Calculated properties

## melt-quenched amorphous InGaZnO₄ (quench rate 3 K/ps), O atom (bonded to 1 In, 1 Ga and 1 Zn; to 1 In, 1 Ga and 2 Zn without the defect; 2.69 Å from the defect) at an O vacancy (charge +2; the missing O was bonded to 1 In, 1 Ga and 1 Zn; nearest metals Zn at 2.3 Å, Zn at 2.8 Å, Ga at 3.0 Å, Ga at 3.0 Å and In at 3.2 Å)
r²SCAN results
remark: such values missed their lab check; a learned potential made the glass
C_Q (e²qQ/h) of ¹⁷O: 4.59 MHz
electric-field-gradient (EFG) asymmetry η: 0.55